Calculated properties

reaction AlHI* → AlI* + H* on Al-terminated D023-ZrAl3(110) | harmonic transition-state theory on optB88-vdW//rev-vdW-DF2 (remark: the same calculation in rev-vdW-DF2 missed its lab check on barriers) | log10 kf(200 °C) in s⁻¹: 10.6 | log10 kf(300 °C) in s⁻¹: 11.2 | log10 kf(400 °C) in s⁻¹: 11.5 | log₁₀(k_−1/s⁻¹), reverse step, per site with θ = 1 for each reacting adsorbate, T = 300 °C: 11.9
Si, interstitial Be (Be_i), charge +1, spin 1/2, about D3d symmetry, nucleus: Be with 6 Si at 2.29 to 2.30 Å, part of the defect and with the most spin | HSE06 | principal ⁹Be hyperfine coupling smallest in magnitude: -10 MHz | principal hyperfine value of Be-9, middle in magnitude: -10 MHz | principal ⁹Be hyperfine coupling largest in magnitude: -21.8 MHz
hexagonal BN, complex of C on the B site and a N-on-B antisite (C_B–N_B), at the measured lattice, charge 0, spin 1/2, about C1 symmetry, nucleus: B with 3 N at 1.45 to 1.47 Å, 2.49 Å from the atom with the most spin | r2SCAN on HSE06 geometries (remark: in a test radical the isotropic part was over 25% off the all-electron value) | a_iso(¹¹B): 13.9 MHz | dipolar hyperfine coupling T of ¹¹B (A∥ = a_iso + 2T): 2.53 MHz
sinoite (Si2N2O), Co_i migration, path: the lowest for long-range travel along one line, charge +1 | PBEsol (remark: not checked against measurements) | migration energy: 0.26 eV
antipolar orthorhombic (Pbca) Hf0.5Zr0.5O2 with Ga on 12.5% of the cation sites and compensating vacancies on 3.12% of the O sites, clamped to the polar phase's (111) plane at 0% biaxial strain, in its own lowest orientation, one quasi-random Hf14Zr14Ga4O62 cell | PBEsol (remark: not checked against measurements) | relative energy with respect to the ferroelectric Pca2_1 film: 21.3 meV per formula unit
the reaction SiH2I2* → SiHI2* + H* on Si-terminated tetragonal MoSi2(112) precovered with 14.5 F per nm², 1.24 nm² cell | r2SCAN+rVV10//rev-vdW-DF2 (remark: the same calculation in rev-vdW-DF2 missed its lab check on clean surfaces' barriers; the layer has a lower arrangement that the search missed; the surface itself rearranges; the layer rearranges into a higher form than its reference, and a lower one may exist; may include a further rebuilding of the surface; the clean surface was searched harder than the layer; it binds differently on the clean surface) | change in apparent activation energy relative to the clean surface, both measured from the gas phase: 1.14 eV
H diffusion along the (11-23)[1-100] symmetric tilt grain boundary in hcp Ru | PBEsol (remark: the same calculation in r2SCAN missed its lab check) | segregation energy from the energetically most favorable site in bulk ruthenium (negative if exothermic): -0.25 eV
gas-phase dissociation Fe(iPr-amd)2⁺ → Fe(iPr-amd)⁺ + iPr-amd, iPr-amd: N,N'-diisopropylacetamidinato | ωB97M-V//ωB97X-D3(BJ) (remark: not checked against measurements) | 0 K dissociation energy: 3.91 eV
zinc-blende CdS in F-43m, Ca on Cd's site | DD-RSH-CAM | nearest-neighbour distance dNN of Ca (neighbour: S), charge +2: 2.60 Å | Δr(Ca) from the lattice site, q = +2: 0.71 Å
[Ru(C2H8N2)3]³⁺(aq), octahedral, doublet, ligand bound by 6 amine N; ligand, in any protonation state: ethylenediamine | ωB97M-V/SMD//B3LYP-D4 with no outer waters | IAO charge on Ru: 1.17 e | mean intrinsic atomic orbital charge per ethylenediamine ligand: 0.61 e | highest IAO charge on any H atom: 0.347 e | Ru spin population: 1.03
HCOOH(ads) → HCO(ads) + OH(ads) on Cl-covered Mo(321), initial Cl coverage 7.2 atoms nm⁻², supercell area of 1.11 nm² | optB88-vdW//rev-vdW-DF2 (remark: not checked against measurements; the layer rearranges into a higher form than its reference, and a lower one may exist) | energy of reaction with all species adsorbed separately: -1.53 eV
gas-phase reaction WO2Cl2 + CH3SH → WO2(CH3S)Cl + HCl | transition-state theory with Eckart tunneling on ωB97M-V//ωB97X-D3(BJ) (remark: this method missed its lab check on rates) | log10(k∞/k_coll) at 100 °C: -13.4 | log10(k∞/k_coll) at 200 °C: -11.7 | log10(k∞/k_coll) at 300 °C: -10.6 | log10(k∞/k_coll) at 400 °C: -9.7